Computed values

[PBE] Zn4Te3S [P-43m, no. 215]: cell volume per atom = 27 Å^3/atom
[PW91] MgZnO2 [R-3m, no. 166]: cell volume per atom = 10 Å^3/atom
[PET-MAD-S 1.6+D3(BJ) (machine-learned potential)] Al2PAs [P-4m2, no. 115]: cell volume per atom = 21 Å^3/atom
[PBEsol] NaLiNb2O6 [R3, no. 146]: cell volume per atom = 11 Å^3/atom